P5Rh5Ta4 (space group I-4), under 4 GPa by HSE06 -> computed smallest valence-to-conduction band gap at the same k-point 1.880 eV, hole conductivity effective mass (directional harmonic mean) 0.860 m₀
C4H4I2ZnN2 (space group C2/c), on the lattice of C4H4I2HgN2 by HSE06+D3(BJ) -> computed smallest valence-to-conduction band gap at the same k-point 2.730 eV
triclinic NbS3, +1.6% (001) biaxial strain by HSE06+D3 -> computed smallest valence-to-conduction band gap at the same k-point 1.427 eV, E(ε) − E(0) 4.889 meV atom⁻¹, average in-plane stress (tensile positive) 2.692 GPa; vs measured: unstrained NbS3 (type II, P21/m): band gap 0.38 eV (Peierls (CDW) gap 2Δ, below the Peierls transition, resistivity)
Bi2O6W (space group Aea2), under biaxial strain of -4.5% in the (001) plane, other dimensions fixed by HSE06 -> computed smallest valence-to-conduction band gap at the same k-point 3.073 eV, E(ε) − E(0) 38.00 meV atom⁻¹, average in-plane stress (tensile positive) -10.69 GPa
ordered Mg0.5Cd0.5Sn2O3 (space group Pm) by r²SCAN -> computed smallest valence-to-conduction band gap at the same k-point 1.369 eV
C16H10ZnN4O2 (space group P-1), at 1 GPa by rVV10 -> computed smallest valence-to-conduction band gap at the same k-point 2.332 eV
ordered ScTeCl0.5Br0.5 (space group Cm) by HSE06+D3 -> computed smallest valence-to-conduction band gap at the same k-point 2.972 eV, hole conductivity effective mass (directional harmonic mean) 0.757 m₀
Ga2Mg2S5 (space group P-3m1), -1% (0001) biaxial strain by sX-LDA -> computed smallest valence-to-conduction band gap at the same k-point 2.175 eV, E(ε) − E(0) 2.375 meV atom⁻¹, average in-plane stress (tensile positive) -1.727 GPa
AgCuO3Sb (space group Pc), under 10 GPa by HSE06 -> computed smallest valence-to-conduction band gap at the same k-point 2.709 eV
GeH3BCl5PSi (space group P21/m), at 1 GPa by HSE06+D3(BJ) -> computed smallest valence-to-conduction band gap at the same k-point 3.774 eV
C13H16Ru (space group P-1), at 8 GPa by r2SCAN0 -> computed smallest valence-to-conduction band gap at the same k-point 5.199 eV
O6SnSrTe (space group P312) by r²SCAN -> computed smallest valence-to-conduction band gap at the same k-point 3.620 eV
ordered Ba0.75Sr0.25Po (space group Pm-3m) by B1WC -> computed smallest valence-to-conduction band gap at the same k-point 2.225 eV
As7Ga6Sc (space group R3m) by HSE06 -> computed smallest valence-to-conduction band gap at the same k-point 1.395 eV
BiC2O3 (space group C2/m) by MVS -> computed smallest valence-to-conduction band gap at the same k-point 2.632 eV
layered perovskite Ca2Nb2O7 (space group P21) by PBEsol -> computed smallest valence-to-conduction band gap at the same k-point 3.129 eV
LaMg2O6Ta (space group R-3) by DD-RSH-CAM -> computed smallest valence-to-conduction band gap at the same k-point 7.094 eV, median photon energy hν for optical transitions 11.62 eV
ordered PbCd2Se1.5Te1.5 (space group Cm), under 1.5 GPa by B3PW91 -> computed smallest valence-to-conduction band gap at the same k-point 2.029 eV
Al2C6Cl10N2S4 (space group P-1) by DD-r2SCANH -> computed smallest valence-to-conduction band gap at the same k-point 2.525 eV
ordered In0.25Al0.75Sb0.25As0.75 (space group P3m1), +2% (0001) biaxial strain by HSE06 -> computed smallest valence-to-conduction band gap at the same k-point 1.027 eV, E(ε) − E(0) 9.086 meV atom⁻¹, average in-plane stress (tensile positive) 2.709 GPa
Cu2GeHgSeTe3 (space group Cm) by HSE06 (remark: doubtful) -> computed smallest valence-to-conduction band gap at the same k-point 0.386 eV
BaMg2O8P2 (space group P-3), -1% (0001) biaxial strain by HSE06 -> computed smallest valence-to-conduction band gap at the same k-point 6.738 eV, E(ε) − E(0) 1.369 meV atom⁻¹, average in-plane stress (tensile positive) -1.181 GPa
ordered GaAs0.25Sb0.75 (space group I-42m) by revTPSS -> computed smallest valence-to-conduction band gap at the same k-point 0.187 eV; vs measured: GaAs0.25Sb0.75 (alloy, F-43m): band gap 0.68 eV (polycrystal, 300 K, optical)
ordered AgIn0.5Al0.5STe0.5Se0.5 (space group P1) by r²SCAN -> computed smallest valence-to-conduction band gap at the same k-point 1.207 eV